Computed values

crystal; case; method; remark; result
(2×1) dimer reconstruction of silicon (100) bearing one chemisorbed hydrogen atom on each dimer atom; reaction Si-H* + Si2H6 → Si-SiH3* + SiH4 (ligand exchange on a hydrogen-ended surface), 1.18 nm² cell; transition-state theory on HSE06-D3(BJ)//r2SCAN+rVV10 with a ωB97M-V cluster correction; not checked against measurements; "base-10 logarithm of the forward reaction rate constant (s⁻¹) from the adsorbed complex at 300 °C -9.8; base-10 logarithm of the forward reaction rate constant (s⁻¹) from the adsorbed complex at 400 °C -6.5"
otherwise clean silicon (001)-2×1 surface with one germanium atom just beneath the site; "reaction PH2* → PH* + H* (decomposition of an adsorbed fragment; the group's H moves to a surface Si atom that is two bonds from its site, and its P atom bonds to a surface Si atom that is bonded to its site) at the two atoms of one dimer (Si-PH2 and Si-H), 2.36 nm² cell"; transition-state theory on HSE06-D3(BJ)//r2SCAN+rVV10; "r2SCAN+rVV10 missed its lab check on barriers; a bare dimer is flat rather than buckled in some state"; "log10(k/s⁻¹) at 400 °C 5.7; log10(k/s⁻¹) at 600 °C 7.3; log10(k/s⁻¹) at 800 °C 8.3; log10(k/s⁻¹) at 1000 °C 9.0"
α-cristobalite SiO2(101) with single silanols (one OH per surface Si) at 4.9 per nm²; "reaction Hf-O-H* + SiCl4 → Hf-O-SiCl3* + HCl (next cycle's ligand exchange; following O-H* + HfCl4 → O-HfCl3* + HCl and then O-HfCl3* + H2O → O-HfCl2(OH)* + HCl and then O-HfCl2(OH)* + H2O → O-HfCl(OH)2* + HCl and then O-HfCl(OH)2* + H2O → O-Hf(OH)3* + HCl; the grafted Hf is bonded to one O and one OH of the surface), 1.63 nm² cell"; transition-state theory on RPBE//r2SCAN+rVV10; r2SCAN+rVV10 missed its lab check on barriers; "log k (base 10, s⁻¹) relative to an intermediate as the starting state, T = 300 °C 7.1; log k (base 10, s⁻¹) relative to an intermediate as the starting state, T = 400 °C 7.9"